CsAsSTe (#160); DFT (LDA); shear modulus (Hill average): 21.97 GPa; Young's modulus (Hill average): 56.09 GPa; elastic constant C11: 69.12 GPa; elastic constant C12: 23.38 GPa; elastic constant C13: 27.54 GPa
DyCu4In (F-43m); PET-OMat-S (machine-learned potential); volume: 15.7 Å³/atom
TiSnPtSe6 (titanium tin platinum selenide) (#149); SCAN+rVV10 (remark: doubtful); mean electron effective mass: 0.99 m_e
PbMgSSe (#12); DFT (r2SCAN); hole mass (harmonic mean over directions): 0.551 m_e
Cd4HgSeTe4 (#160); DFT (LDA) (remark: doubtful: it includes the strain energy of another functional's geometry); formation energy: -0.31 eV/atom
Mo2C (molybdenum carbide) (#166); GAM; density of states within about 0.2 eV of the Fermi level: 0.517 states/eV per atom; mean Fermi velocity: 5.533 10⁵ m/s; Drude plasma energy (mean over directions): 6.081 eV; Drude plasma energy (in the basal plane): 6.569 eV; Drude plasma energy (along c): 4.961 eV; resistivity times mean free path, ρλ (mean over directions): 8.231 10⁻¹⁶ Ω m²
BaMg2PtSi (barium magnesium platinum silicide) (#107); DFT-PBEsol; density of states within about 0.2 eV of the Fermi level: 0.468 states/eV per atom; shear modulus (Hill average): 25.52 GPa; Young's modulus (Hill average): 66.96 GPa; elastic constant C11: 100.5 GPa; elastic constant C12: 21.98 GPa; elastic constant C13: 49.20 GPa
Ba4PI2Br3 (Cm); DFT-PBEsol; shear modulus (Hill average): 8.65 GPa; Young's modulus (Hill average): 22.05 GPa; highest zone-centre vibration of the computed cell: 196.1 cm⁻¹; Poisson's ratio (Hill average): 0.274; longitudinal speed of sound in a polycrystal: 2.530 km/s; transverse speed of sound in a polycrystal: 1.411 km/s
ordered MgSe0.5Te0.5 (#156); rMS-RPBEl; volume: 31.0 Å³/atom
AgCuGa2Te3S (#8); PET-MAD-S 1.6+D3(BJ) (machine-learned potential) (remark: without LO-TO splitting); highest zone-center phonon frequency: 308 cm-1
YSc4InN6 (yttrium scandium indium nitride) (#47); DFT-PBEsol; volume: 11.9 Å³/atom
CsRbLi2Sn2S4 (Cm); PBE0 (remark: doubtful: it relaxed to a cell whose proportions differ from the given one's by over 8%); calculated smallest direct gap: 3.049 eV